Computed values

At the r2SCAN+rVV10 level, a surface Ni atom (bonded to 4 Si, and to S of the adsorbate; level with the adsorbate-free surface's top heavy atom) beside adsorbed atomic S on pristine (010) facet of Pnma NiSi (smallest lattice constant b) (areal coverage of 0.89 per square nanometer) (remark: the thin slab distorts; the surface is metastable, as it has a lower form; a bond of the surface opens) shows a smallest bonded Ni–Si distance of 2.26 angstrom, a length of the longest nickel–silicon bond of 2.29 angstrom and a Ni–S bond length to the adsorbate of 2.35 angstrom.